Task: estimate the r²SCAN+D3(BJ)-ATM result for Au1 Cs1 Hg1 Te2 (space group Cmme, orthorhombic).
Answer: static dielectric constant 13

Q: What does r2SCAN give for Cd1 Mg1 Se4 Zn2 (space group P-42m, tetragonal)?
A: The static dielectric constant is 9.

Q: What does r2SCAN give for Ca4 Pb1 Te5 (space group I4/mmm, tetragonal) (pressure: 2 GPa)?
A: The static dielectric constant is 21.

Q: What does PBEsol give for Al1 Ca1 Ga1 Se4 (space group Ama2, orthorhombic)?
A: The static dielectric constant is 12.

Task: estimate the r2SCAN result for Mg2 N4 Si1 Sn1 (space group I-42m, tetragonal) (pressure: 4 GPa).
Answer: static dielectric constant 9

Q: What does PBEsol give for Ag1 Ga1 Mg2 Se4 (space group I-42m, tetragonal)?
A: The static dielectric constant is 9.

Task: estimate the r2SCAN result for Fr2Rb6TeSe3 (space group Fmm2).
Answer: static dielectric constant 6

Q: What does r2SCAN give for Ca2 F6 Hg1 (space group Immm, orthorhombic)?
A: The static dielectric constant is 8.